Calculated properties

r²SCAN gives tetragonal SrCoRuSi₂ [I4̄m2] an average QTAIM atomic volume of Sr of 17.4 Å³, an average QTAIM atomic volume of Co of 14.7 Å³, an average QTAIM atomic volume of Ru of 21.2 Å³ and an average QTAIM atomic volume of Si of 17.0 Å³.
r²SCAN+rVV10 gives rhombohedral La₇GaCl₁₂ [R3̄] an average QTAIM atomic volume of La of 23.8 Å³, an average QTAIM atomic volume of Ga of 33.5 Å³ and an average QTAIM atomic volume of Cl of 33.2 Å³.
r²SCAN+rVV10 gives rhombohedral Sb₈Se₉ [R3̄m] an average QTAIM atomic volume of Sb of 25.1 Å³ and an average QTAIM atomic volume of Se of 30.2 Å³.
r²SCAN predicts that tetragonal Sc₂VGaN [P4/mmm] has an average QTAIM atomic volume of Sc of 10.9 Å³, an average QTAIM atomic volume of V of 13.9 Å³, an average QTAIM atomic volume of Ga of 28.6 Å³ and an average QTAIM atomic volume of N of 12.6 Å³.
r²SCAN+rVV10 predicts that ZnIn2F4 [P21/m] has an average QTAIM atomic volume of Zn of 10.7 Å³, an average QTAIM atomic volume of In of 24.5 Å³ and an average QTAIM atomic volume of F of 13.8 Å³.
r²SCAN predicts that hexagonal Sr₂PdZn₂P₃ [P6₃/mmc] has an average QTAIM atomic volume of Sr of 18.6 Å³, an average QTAIM atomic volume of Pd of 22.4 Å³, an average QTAIM atomic volume of Zn of 14.6 Å³ and an average QTAIM atomic volume of P of 26.7 Å³.
r²SCAN predicts that orthorhombic EuNiIn₄ [Cmcm] has an average QTAIM atomic volume of Eu of 21.1 Å³, an average QTAIM atomic volume of Ni of 16.7 Å³ and an average QTAIM atomic volume of In of 24.6 Å³.
r²SCAN predicts that Y2Ni3RuAs4 [P-4m2] has an average QTAIM atomic volume of Y of 15.0 Å³, an average QTAIM atomic volume of Ni of 13.2 Å³, an average QTAIM atomic volume of Ru of 18.4 Å³ and an average QTAIM atomic volume of As of 18.6 Å³.
r²SCAN gives cubic YZrIr₄ [F4̄3m] an average QTAIM atomic volume of Y of 13.5 Å³, an average QTAIM atomic volume of Zr of 14.0 Å³ and an average QTAIM atomic volume of Ir of 19.1 Å³.
r²SCAN predicts that SrPt3 [R-3m] has an average QTAIM atomic volume of Sr of 16.7 Å³ and an average QTAIM atomic volume of Pt of 20.1 Å³.
r²SCAN predicts that tetragonal Sr₂Pd₃Ge₄Si [P4̄m2] has an average QTAIM atomic volume of Sr of 18.1 Å³, an average QTAIM atomic volume of Pd of 21.5 Å³, an average QTAIM atomic volume of Ge of 19.3 Å³ and an average QTAIM atomic volume of Si of 19.7 Å³.
r²SCAN gives tetragonal NbIr₈ [I4/mmm] an average QTAIM atomic volume of Nb of 10.6 Å³ and an average QTAIM atomic volume of Ir of 15.0 Å³.